Calculated properties

## CoRuZrSi2 (F222)
HSE results
density of states within about 0.4 eV of the Fermi level: 0.311 states/eV per atom

## PtAl4Ga (P4/mmm)
r²SCAN results
formation energy: -0.5 eV per atom